Task: estimate the HSE06 result for an Au dopant on a Ti site (Au$_{Ti}$) in cubic TiSrO$_{3}$.
Answer: shortest Au–O bond length, q = +1 1.96 Å, off-center displacement of Au (charge state +1) 0.00 Å, shortest Au–O bond length, q = -1 1.98 Å, off-center displacement of Au (charge state -1) 0.01 Å, shortest Au–O bond length, q = -3 1.97 Å and off-center displacement of Au (charge state -3) 0.99 Å

Task: estimate the DD-RSH-CAM result for an Au dopant on a Zr site (Au$_{Zr}$) in ZrSiO$_{4}$ [I4$_{1}$/amd, #141].
Answer: shortest Au–O bond length, q = -1 2.00 Å, off-center displacement of Au (charge state -1) 0.21 Å, shortest Au–O bond length, q = -2 2.21 Å, off-center displacement of Au (charge state -2) 0.00 Å, shortest Au–O bond length, q = -3 2.32 Å and off-center displacement of Au (charge state -3) 0.00 Å

Q: What does DD-RSH-CAM give for Au on Ta's site in ferroelectric LiTaO3 [R3c]?
A: The shortest Au–O bond length, q = +1 is 1.92 Å, the off-center displacement of Au (charge state +1) is 0.16 Å, the shortest Au–O bond length, q = 0 is 1.96 Å, the off-center displacement of Au (charge state 0) is 0.10 Å, the shortest Au–O bond length, q = -1 is 1.97 Å and the off-center displacement of Au (charge state -1) is 0.09 Å.

Task: estimate the DD-RSH-CAM result for Au on Si's site in HfSiO4 [I41/amd].
Answer: shortest Au–O bond length, q = -2 1.91 Å, off-center displacement of Au (charge state -2) 0.69 Å, shortest Au–O bond length, q = -3 1.93 Å and off-center displacement of Au (charge state -3) 0.88 Å

Task: estimate the HSE06 result for Au in an interstitial position (Au$_{i}$) in alpha-BeO.
Answer: shortest Au–O bond length, q = +4 1.95 Å, shortest Au–O bond length, q = +3 1.87 Å, shortest Au–O bond length, q = +2 1.92 Å, shortest Au–O bond length, q = +1 1.88 Å, shortest Au–O bond length, q = 0 2.05 Å and shortest Au–Be bond length, q = -1 2.04 Å